DFT results

Formula & System & Theory & Remark & Quadrupole coupling C_Q of ¹⁷O [MHz] \\
\hline
reduced-density amorphous InGaZnO$_4$ (ρ = 5.53 g cm⁻³) & O atom (bonded to 1 In, 2 Ga and 1 Zn at 1.89 to 2.24 Å), defect-free, quenched sample 8 & HSE06 on r2SCAN geometries & such values missed their lab check; a learned potential made the glass & -3.34 \\